Crystal  System  Functional  Remark  Result
α-cristobalite SiO2(101) with 4.9 single silanols per nm²  C atom (in a molecule with no bond to the surface; bonded to 2 H, N and C; one of 2 alike) of intact adsorbed ethylenediamine, coverage 0.61 per nm²  HSE06 ΔSCF on r²SCAN+rVV10 geometries  not checked against measurements  core-level C 1s binding-energy shift (relative to C bonded to 2 H, N and C in gaseous ethylenediamine) 0.54 eV
SiO2/4H-SiC stack with (0001) and (000-1) interfaces (model 4)  C atom (bonded to 1 P at 1.80 Å and 3 Si at 1.90 to 1.94 Å; bonded to the added P; 1.3 Å into the 4H-SiC from the interface at the Si face (0001) of 4H-SiC) at a C dangling bond (backed by three C, a C on a Si site of the top layer) with P in place of the C (charge +1; spin moment 1 μB; 0.8 Å into the 4H-SiC from the interface at the Si face (0001) of 4H-SiC) in a stack  HSE06 ΔSCF  atoms' shifts narrowly missed their lab check; one small model of the interface; the mean of any spin-split line  C 1s binding energy minus its average over interior sites of the 4H-SiC without the defect 1.36 eV
AlN(10-10) with 1 ML of NH2 on Al and 1 ML of H on N (1 ML = one per top-layer atom of that element)  C atom (in C4H13N2Si; bonded to 3 H and N; one of 4 alike) of the adsorbed product of the step N-H* + SiH(NMe2)3 → N-SiH(NMe2)2* + HNMe2, surface coverage 1.08 nm⁻²  r²SCAN ΔSCF on r²SCAN+rVV10 geometries  not checked against measurements; the product may have lower forms  C 1s core-electron binding energy shift (ΔCEBE) from C attached to 3 H and one N in gaseous (Me2N)3SiH -0.98 eV; C 1s BE shift (initial-state only, vs. C bound to 3 H and N in (Me2N)3SiH gas) -0.14 eV; relaxation contribution to the C 1s BE shift relative to C bonded to 3 H and N in the free SiH(NMe2)3 molecule -0.84 eV
hydroxylated (0001) surface of α-Al2O3 with a bridging OH density of 15.3 nm⁻²  C atom (bonded to 3 H and C; one of 6 alike) of intact adsorbed In(acac)3, surface coverage 0.73 nm⁻²  HSE06 ΔSCF on r²SCAN+rVV10 geometries  not checked against measurements  core-level C 1s binding-energy shift (relative to C bonded to 3 H and C in gaseous In(acac)3) -0.86 eV